Calculated properties

When antipolar orthorhombic (Pbca) HfO2 with Ti on 6.25% of the cation sites (clamped to the polar phase's (001) plane at 0% biaxial strain, in its own lowest orientation, one quasi-random Hf30Ti2O64 cell) is calculated with DFT (r2SCAN) (remark: not checked against measurements), the energy relative to the polar orthorhombic Pca2_1 film is -10.0 meV per formula unit.

We ran hybrid DFT (HSE06) on C on O's site next to Ta on Hf's site in monoclinic HfO2 [P21/c] (charge -2, spin 1/2, on the O site with 4 Hf at a mean 2.20 Å, about C1 symmetry, nucleus: O with 3 Hf at 2.13 to 2.24 Å and 1 Ta at 2.20 Å, 2.2 Å from the atom with the most spin) and found that its oxygen-17 hyperfine interaction tensor eigenvalue closest to zero is 3.36 MHz, its oxygen-17 hyperfine interaction tensor eigenvalue with the middle absolute value is 6.09 MHz, its ¹⁷O HFC principal value A_ii (greatest in magnitude) is -9.94 MHz and its core spin-polarisation contribution to A_iso(¹⁷O) is 1.99 MHz.

We ran DFT (r2SCAN) on the Te_O defect in wurtzite zinc oxide [P6_3mc] (ground-state configuration in each charge state) (remark: not checked against measurements) and found that its algebraically smallest eigenvalue of P_ij, the elastic dipole tensor, in the +1 charge state with E_F at the valence-band edge (positive if the crystal expands) is 19.3 eV, its intermediate principal component of the defect elastic dipole in charge state +1, Fermi energy at the valence-band maximum, positive for a defect that expands the host is 21.1 eV and its largest principal elastic dipole component, q = +1, Fermi level referenced to and set at the VBM (positive sign for lattice dilation) is 22.3 eV.

When diffusion of Zn along the boundary of a Σ7 (321)[-111] symmetric tilt bicrystal of fcc Rh is calculated with DFT (PBEsol) (remark: the same calculation in r2SCAN missed its lab check; may depend on the cell's width), the activation energy in the easiest direction minus the bulk value is -1.79 eV and the segregation-corrected activation energy difference, Q_gb + E_seg − Q_bulk (easiest direction) is -2.00 eV.